Simulation summary

Compound & Symmetry & System & Functional & Electronic density of states near the Fermi level (within about 0.2 eV) [states/eV per atom] & max. atomic spin moment m$_s$ [μ_B] \\
\hline
CaMn2PAs & P3m1 & at 4 GPa & PBEsol & 0.536 & 3.111 \\